| Formula | Space group | Method | Volume [Å³/atom] |
|---|---|---|---|
| orthorhombic IOTl | Pmmn | r2SCAN+D3(BJ) | 26 |